Cs4P2O7 [Cm] by r2SCAN => mass per unit volume 3.87 g/cm^3, E_hull (compound itself excluded from the hull) 37 meV per atom, cohesive energy per atom 4.64 eV per atom
NiRe2O8 [No. 164] by r²SCAN+rVV10 => atomic volume 15.0 A^3/atom
Lu2Mg2Co15 [R-3m] by r2SCAN => net spin moment 1.24 μB/atom
LaIrH6 [No. 166] by r2SCAN => atomic volume 9.4 A^3/atom
Sr2FeInO5 [No. 62] by r²SCAN+U => E_form -2.44 eV per atom
CsCu3O2 [P-3m1] by r2SCAN => E_form -0.82 eV per atom
monoclinic K2TeBr6 by HSEsol => E_form -1.10 eV per atom
AgTaF6 [P42/mcm] by HSE06 => computed Eg 5.53 eV
PbMo6S8 Chevrel phase by PBE => E_form -0.69 eV per atom
NiFeCl4 [No. 74] by PBE => net spin moment 1.00 μB/atom
MgThN2 [No. 156] by HSE06+D3 => E_form -1.31 eV per atom
Zr5Pt3Sn [No. 193] by PBE => mass per unit volume 10.47 g/cm^3, E_hull (compound itself excluded from the hull) 188 meV per atom, cohesive energy per atom 6.36 eV per atom, density of states at the Fermi energy 0.90 per eV per atom
Na5AgBi2 [No. 59] by r²SCAN+rVV10 => bulk modulus B0 24 GPa
Sr2BC2N2(CN) [No. 5] by r2SCAN => atomic volume 15.4 A^3/atom
Sr2YbRuO6 [No. 14] by r2SCAN => O2 release energy 4.64 eV per molecule, first-step weight loss due to O2 release 5.1 %
RbTlI2 [No. 141] by r2SCAN => mass per unit volume 4.79 g/cm^3, E_hull (compound itself excluded from the hull) 4 meV per atom, cohesive energy per atom 2.57 eV per atom
URu2Si2 [No. 139], NM calculation by r2SCAN => modulus of rigidity (G) 96 GPa, Young's modulus 248 GPa
KEuO2 [No. 166] by HSE06 => computed direct gap Eg^dir 3.66 eV, mass per unit volume 5.49 g/cm^3 [expt.: density = 5.47 g/cm³ (α-NaFeO2 type, powder, directly measured, not X-ray density)]
H5P3O10 [No. 1] by r²SCAN+rVV10 => net spin moment 0.00 μB/atom
CaZrTeO6 [No. 149] by an optimally tuned hybrid with spin-orbit coupling => computed Eg 5.53 eV
LiGaGe2 [No. 20] by r2SCAN => atomic volume 19.6 A^3/atom
Cu2Al2SeS3 [C2] by r²SCAN+rVV10 => E_form -0.91 eV per atom
BaSr2Fe2N4 [No. 71] by r2SCAN => net spin moment 0.00 μB/atom
K5ScS4 [No. 82] by r²SCAN+rVV10 => atomic volume 33.2 A^3/atom